Simulation summary

Task: estimate the r2SCAN+rVV10//rev-vdW-DF2 result for NH2NH(a) → NH2(a) + NH(a) on the molybdenum (321) surface (remark: not checked against measurements).
Answer: reaction energy (each species adsorbed separately) -2.96 eV

Q: What does r2SCAN+rVV10//rev-vdW-DF2 give for the reaction CCHCCHO* + O* → CCHCCO* + OH* on Ru(10-11) (remark: not checked against measurements)?
A: The reaction energy (each species adsorbed separately) is 0.46 eV.